At the DFT (LDA) level, rhombohedral Sr$_{2}$BiNbO$_{6}$ (space group R-3) (remark: doubtful: it includes the strain energy of another functional's geometry) shows a formation energy of -2.79 eV atom⁻¹.
At the r2SCAN+D3(BJ) level, rhombohedral LiScAlBiO$_{6}$ (space group R3) shows a formation energy of -2.42 eV atom⁻¹.
According to optB86b-vdW, Li2BaBiP (space group I4mm) (remark: doubtful: it includes the strain energy of another functional's geometry) has a formation energy of -0.76 eV atom⁻¹.
At the LAK level, cubic La$_{4}$N$_{3}$ (space group Pm-3m) shows a formation energy of -1.28 eV atom⁻¹.
According to DFT (PBEsol), monoclinic WSn$_{3}$S$_{5}$Se$_{3}$ (space group Pm) (remark: doubtful: it includes the strain energy of another functional's geometry) has a formation energy of -0.34 eV atom⁻¹.
At the hybrid DFT (HSE06) level, monoclinic CaMgHfZrN$_{4}$ (space group P2/m) shows a formation energy of -1.52 eV atom⁻¹.
At the DFT (LDA) level, CoPd2Si6 (space group P-3m1) (remark: doubtful: it includes the strain energy of another functional's geometry) shows a formation energy of -0.40 eV atom⁻¹.
At the BEEF-vdW level, fluorite-type LaH2 (space group Fm-3m) shows a formation energy of -0.60 eV atom⁻¹. Measurements on it find a formation enthalpy of -49.6 kcal/mol (dissociation pressure).